Simulation summary

Within r²SCAN+rVV10, K$_2$S$_3$ in Cmc2$_1$, No. 36 is found to have an elastic stiffness constant C$_{11}$ of 44.5 GPa, an elastic stiffness constant C$_{12}$ of 18.5 GPa, an elastic stiffness constant C$_{13}$ of 12.0 GPa, an elastic stiffness constant C$_{22}$ of 31.8 GPa, an elastic stiffness constant C$_{23}$ of 13.9 GPa and an elastic stiffness constant C$_{33}$ of 31.7 GPa.